DFT results

Hf3TiS2Se6 [P3m1], Bi substituting for Se (site 4 of 6), 1 in 18 by DFT (LDA) (remark: doubtful: it includes the strain energy of another functional's geometry) -> substitution energy 2.55 eV
In₅AlSb₆ [No. 115], As at the Sb position (site 2 of 3), substituted fraction x = 1/24 by DFT-HSE06 -> substitution energy -0.20 eV
SnSi₄C₃Ge₂ [No. 156], P at the C position (next to 1 Si), substituted fraction x = 1/9 by DFT-PBEsol -> substitution energy 0.55 eV
ThSi2-type YSi2 [I41/amd], Sr substituting for Y, 1 in 10 by DFT-PBEsol -> substitution energy 0.84 eV
LaMn₂BSi₂ [No. 123], Sn at the Si position, substituted fraction x = 1/8 by DFT-HSE06 (remark: doubtful: it includes the strain energy of another functional's geometry) -> substitution energy 0.91 eV
anti-CdI2-type Ti₂O, P at the O position, substituted fraction x = 1/9 by BLYP (remark: doubtful: it includes the strain energy of another functional's geometry) -> substitution energy 4.95 eV
In₄Ga₃P₆As [No. 44], Sn at the P position (site 6 of 6), substituted fraction x = 1/12 by AM05 (remark: doubtful: it includes the strain energy of another functional's geometry) -> substitution energy 1.56 eV
SnGe₂As₄ [No. 111], In at the Ge position, substituted fraction x = 1/8 by DFT (LDA) (remark: doubtful: it includes the strain energy of another functional's geometry) -> substitution energy 0.14 eV
LaYPd4Al2 [P-6m2], Zn substituting for Al, 1 in 8 by PET-MAD-S 1.6 (machine-learned potential) -> substitution energy 0.54 eV
hexagonal BaFeO₃, La at the Ba position (site 2 of 2), substituted fraction x = 1/6 by DFT (LDA) (remark: doubtful: it includes the strain energy of another functional's geometry) -> substitution energy -2.26 eV
Ca₂Ni₁₂P₇ [No. 174], Mg at the Ca position (15-fold site), substituted fraction x = 1/4 by DFT-HSE06 -> substitution energy 1.23 eV
Hf2ZrNb2S10 [P3m1], Bi substituting for Nb (site 1 of 2), 1 in 6 by r²SCAN+D3(BJ) -> substitution energy 2.82 eV
PbCdSn₂Se₄ [No. 2], In at the Pb position, substituted fraction x = 1/4 by PET-OMAD-S (machine-learned potential) -> substitution energy 0.17 eV
RuIr [I41/amd], Pt substituting for Ir, 1 in 16 by PET-OMat-S (machine-learned potential) -> substitution energy 0.15 eV
Mg₂Sn₂GeO₈ [No. 12], Ga at the Sn position, substituted fraction x = 1/4 by r²SCAN+D3(BJ)-ATM -> substitution energy 1.24 eV
VS [P-6m2], Ti substituting for V, 1 in 18 by DFT-r2SCAN -> substitution energy -1.13 eV
As₅Te₇I [No. 1], Si at the As position (site 1 of 5), substituted fraction x = 1/10 by vdW-DF-cx -> substitution energy 0.34 eV
Sc8C5 [C2/m], Hf substituting for Sc (site 2 of 3), 1 in 16 by DFT-HSE06 -> substitution energy -0.11 eV
ZrTiPt2Si2 [P-4m2], N substituting for Si (site 2 of 2), 1 in 8 by DFT-r2SCAN -> substitution energy 3.99 eV
V₇Co [No. 229], Ti at the vanadium position (next to 8 V), substituted fraction x = 1/28 by r²SCAN+rVV10 -> substitution energy 0.55 eV
LaRuPdSi₂ [No. 119], Zr at the La position, substituted fraction x = 1/9 by vdW-DF3-opt1 -> substitution energy 0.75 eV
La₅Ir₂Sn [No. 69], Bi at the Sn position, substituted fraction x = 1/4 by r²SCAN+SOC -> substitution energy -0.37 eV
In₄Al₃As₇ [No. 44], S at the As position (next to 3 Al and 1 In), substituted fraction x = 1/14 by PET-MAD-S 1.6+D3(BJ) (machine-learned potential) -> substitution energy -0.52 eV
CuAu-ordered CuAlSe2 [P-4m2], Ni substituting for Cu, 1 in 8 by rVV10 -> substitution energy 0.43 eV